- an isolated pair of neutral Mn and Kr atoms, lowest electronic state found, head-on collision, by centre-of-mass energy: scalar-relativistic ωB97M-V (remark: not checked against measurements) distance of closest approach (at 1 eV) 2.448 Å, distance of closest approach (at 3 eV) 2.017 Å, distance of closest approach (at 10 eV) 1.650 Å, distance of closest approach (at 30 eV) 1.343 Å, distance of closest approach (at 100 eV) 1.043 Å, distance of closest approach (at 300 eV) 0.804 Å